Computed values

cubic Al$_{3}$Sc in Pm-3m, No. 221, Y$_{\mathrm{Al}}$, chemical potentials bounded by the elemental phases or spontaneous vacancy formation, competing compounds not considered; RPBE on r2SCAN geometries (remark: not checked against measurements); solution energy of Y under Al-rich conditions, relative to bulk Y: 1.65 eV; solution energy of Y under Sc-rich conditions, relative to bulk Y: 1.07 eV
cubic Nb in Im-3m, No. 229, bound vacancy–fluorine pair, F neighboring 5 Nb, incl. vacancy formation, μ_F from F$_{2}$(g); r2SCAN+rVV10 on rescaled r2SCAN geometries (remark: not checked against measurements); solution energy without ZPE correction: -1.12 eV; ΔE$_{sol}$ (with r2SCAN ZPE correction): -1.11 eV
cubic AuAl$_{2}$ in Fm-3m, No. 225, Mo$_{\mathrm{Al}}$; r²SCAN (remark: not checked against measurements; may not be converged with the cell's size); solution energy of Mo relative to bulk Mo and bulk Al: 2.70 eV
hexagonal Ti$_{3}$SiC$_{2}$ in P6$_{3}$/mmc, No. 194, Pt$_{\mathrm{Ti}}$, most stable of the symmetry-inequivalent sites; optB86b-vdW on r2SCAN geometries (remark: not checked against measurements); solution energy of Pt relative to bulk Pt and bulk Ti: 2.73 eV